Calculated properties

Q: What does r2SCAN+rVV10 give for the cubic Si (111)/calcium ferrite-type SrIn2O4 (100) interface?
A: The ideal work of separation (W_sep) is 2.95 J m-2, the minimum interfacial distance is 1.62 Å and the interfacial dipole energy is 0.965 eV.

Task: estimate the r2SCAN+rVV10 result for I4/mcm CuAl2(110) on Pm-3m Ni3Si(111).
Answer: ideal work of separation (W_sep) 3.90 J m-2, minimum interfacial distance 2.38 Å and V_CPD -0.618 eV

Q: What does r2SCAN give for the a-ZrO2/CaCd interface (remark: a learned potential made the glass; this method failed a lab check: effective work function on HfO₂)?
A: The Φm,eff is 3.55 eV.

Q: What does r2SCAN+rVV10 with HSE06 band edges give for vacancy-ordered double perovskite Cs2ZrCl6 (111)/hexagonal MoTe2 (0001)?
A: The VBM of the film relative to the substrate is -2.70 eV and the CBM of the film relative to the substrate is 1.01 eV.

Task: estimate the r2SCAN with HSE06 band edges result for the a-SiO2/YZr interface (remark: a learned potential made the glass; doubtful).
Answer: Schottky barrier to the valence band 6.10 eV

Task: estimate the HSE06 with r2SCAN's spin-orbit shift result for CdBr2 on CdPSe3.
Answer: calculated Eg(bottom layer) 2.37 eV and calculated Eg(top layer) 4.38 eV

Q: What does r2SCAN+rVV10 give for the cubic AlAs (110)/cubic K2PtCl6 (110) interface?
A: The ideal work of separation (W_sep) is 0.539 J m-2, the minimum interfacial distance is 2.26 Å and the interfacial dipole energy is -0.709 eV.

Q: What does r2SCAN+rVV10 with HSE06 band edges give for a tetragonal CoGa3 (111) contact on rhombohedral Ca2PI (0001) (remark: this method failed a lab check: a barrier's change between two metals on one substrate)?
A: The Schottky barrier to the conduction band is 1.64 eV and the Schottky barrier to the valence band is 0.684 eV.

Q: What does r2SCAN+rVV10 with HSE06 band edges give for cubic MgRh2O4 (110)/B3 AlSb (110)?
A: The VBM of the film relative to the substrate is -1.55 eV and the CBM of the film relative to the substrate is 0.00881 eV.

Q: What does r2SCAN+rVV10 give for P4/mbm Mo3B2(100) on Fm-3m Al(100)?
A: The ideal work of separation (W_sep) is 4.28 J m-2, the minimum interfacial distance is 2.20 Å and the V_CPD is -0.446 eV.

Task: estimate the a dielectric-dependent hybrid with spin–orbit coupling result for β-Al1.25Ga0.75O3/β-Ga2O3 on β-Ga2O3(010).
Answer: CBM of the second layer relative to the first layer -1.27 eV, calculated Eg(first layer) 6.37 eV and calculated Eg(second layer) 5.04 eV

Task: estimate the r2SCAN+rVV10 result for Amm2 BaTiO3(100) on F-43m InP(100), fit 2.
Answer: ideal work of separation (W_sep) 1.26 J m-2, minimum interfacial distance 2.10 Å and interfacial dipole energy 0.196 eV

Task: estimate the HSE06 with r2SCAN's spin-orbit shift result for a ZrSeS/PtS2 heterobilayer.
Answer: calculated Eg(bottom layer) 2.62 eV and calculated Eg(top layer) 1.38 eV

Q: What does r2SCAN+rVV10 give for the orthorhombic NbB (010)/rhombohedral Bi2Te2Se (0001) interface?
A: The minimum interfacial distance is 2.76 Å and the interfacial dipole energy is -0.354 eV.

Task: estimate the r2SCAN+rVV10 result for the cubic CeO2 (111)/orthorhombic Y3TaO7 (110) interface.
Answer: ideal work of separation (W_sep) 2.06 J m-2, minimum interfacial distance 2.21 Å and interfacial dipole energy 0.450 eV

Task: estimate the r2SCAN+rVV10 result for the tetragonal SrHCl (001)/cubic InP (100) interface.
Answer: ideal work of separation (W_sep) 0.579 J m-2, minimum interfacial distance 2.89 Å and interfacial dipole energy -0.279 eV